DFT results

- amorphous Ta71Si24Al5 oxide: r²SCAN+rVV10 (remark: a learned potential made the glass) Born effective charge averaged over Al atoms 3.19 e, Born effective charge averaged over O atoms -2.21 e, Born effective charge averaged over Si atoms 3.82 e, Born effective charge averaged over Ta atoms 5.75 e
- amorphous Ge15S50Se35: r²SCAN+rVV10 (remark: a learned potential made the glass) Born effective charge averaged over Ge atoms 2.46 e, Born effective charge averaged over S atoms -0.64 e, Born effective charge averaged over Se atoms -0.12 e
- In–Al–Mg–O glass (31.8 at.% In, 5.3 at.% Al, 3.7 at.% Mg and 59.3 at.% O): r²SCAN+rVV10 (remark: a learned potential made the glass) Born effective charge averaged over Al atoms 2.79 e, Born effective charge averaged over In atoms 3.22 e, Born effective charge averaged over Mg atoms 2.05 e, Born effective charge averaged over O atoms -2.10 e
- GeSbTeSe glass (atomic ratio Ge:Sb:Te:Se = 9:17:10:64): r²SCAN+rVV10 (remark: a learned potential made the glass) Born effective charge averaged over Ge atoms 2.61 e, Born effective charge averaged over Sb atoms 3.12 e, Born effective charge averaged over Se atoms -1.36 e, Born effective charge averaged over Te atoms 1.12 e
- Ta–Hf–O glass (27.1 at.% Ta, 1.7 at.% Hf and 71.2 at.% O): r²SCAN+rVV10 (remark: a learned potential made the glass) Born effective charge averaged over Hf atoms 5.22 e, Born effective charge averaged over O atoms -2.49 e, Born effective charge averaged over Ta atoms 6.20 e
- amorphous As21Ge15Te64: r²SCAN+rVV10 (remark: a learned potential made the glass) Born effective charge averaged over As atoms 0.82 e, Born effective charge averaged over Ge atoms 2.17 e, Born effective charge averaged over Te atoms -0.75 e
- amorphous Ge23Se68Te9: r²SCAN+rVV10 (remark: a learned potential made the glass) Born effective charge averaged over Ge atoms 2.38 e, Born effective charge averaged over Se atoms -0.89 e, Born effective charge averaged over Te atoms 0.63 e
- amorphous Si67P20Zr13 oxide: r²SCAN+rVV10 (remark: a learned potential made the glass) Born effective charge averaged over O atoms -1.70 e, Born effective charge averaged over P atoms 3.58 e, Born effective charge averaged over Si atoms 3.37 e, Born effective charge averaged over Zr atoms 4.54 e
- In14.4Ga13.3Sn10.2O62 glass: r²SCAN+rVV10 (remark: a learned potential made the glass) Born effective charge averaged over Ga atoms 2.99 e, Born effective charge averaged over In atoms 3.31 e, Born effective charge averaged over O atoms -2.08 e, Born effective charge averaged over Sn atoms 4.02 e
- GeSbSeS glass (atomic ratio Ge:Sb:Se:S = 23:6:47:24): r²SCAN+rVV10 (remark: a learned potential made the glass) Born effective charge averaged over Ge atoms 2.46 e, Born effective charge averaged over S atoms -1.40 e, Born effective charge averaged over Sb atoms 2.69 e, Born effective charge averaged over Se atoms -0.79 e
- amorphous Al59P23Si18 oxide: r²SCAN+rVV10 (remark: a learned potential made the glass) Born effective charge averaged over Al atoms 2.81 e, Born effective charge averaged over O atoms -1.67 e, Born effective charge averaged over P atoms 3.52 e, Born effective charge averaged over Si atoms 3.16 e
- Si–Al–O–N glass (28.7 at.% Si, 10.1 at.% Al, 38.6 at.% O and 22.6 at.% N): r²SCAN+rVV10 (remark: a learned potential made the glass) Born effective charge averaged over Al atoms 2.82 e, Born effective charge averaged over N atoms -2.17 e, Born effective charge averaged over O atoms -1.84 e, Born effective charge averaged over Si atoms 3.20 e
- SbTeSe glass (atomic ratio Sb:Te:Se = 15:10:75): r²SCAN+rVV10 (remark: a learned potential made the glass) Born effective charge averaged over Sb atoms 3.12 e, Born effective charge averaged over Se atoms -0.85 e, Born effective charge averaged over Te atoms 1.29 e
- GeAsSe glass (atomic ratio Ge:As:Se = 20:44:36): r²SCAN+rVV10 (remark: a learned potential made the glass) Born effective charge averaged over As atoms 0.27 e, Born effective charge averaged over Ge atoms 2.06 e, Born effective charge averaged over Se atoms -1.48 e
- Hf–Al–O–N glass (21.6 at.% Hf, 16.3 at.% Al, 50.9 at.% O and 11.2 at.% N): r²SCAN+rVV10 (remark: a learned potential made the glass) Born effective charge averaged over Al atoms 2.94 e, Born effective charge averaged over Hf atoms 4.70 e, Born effective charge averaged over N atoms -2.81 e, Born effective charge averaged over O atoms -2.32 e
- amorphous Ti47Si31Nb22 oxide: r²SCAN+rVV10 (remark: a learned potential made the glass) Born effective charge averaged over Nb atoms 5.73 e, Born effective charge averaged over O atoms -2.27 e, Born effective charge averaged over Si atoms 4.01 e, Born effective charge averaged over Ti atoms 4.84 e